Computed values

F-43m BP with [Ge_B] = 2.7×10²¹ cm⁻³ (6.25% of B sites), neutral dopants in a periodic supercell, undoped r2SCAN lattice parameters, without SOC / r2SCAN (remark: the same calculation in HSE06 missed its lab check) / optical effective mass of the conduction electrons: 0.438 mₑ / unscreened plasma frequency: 2.90 eV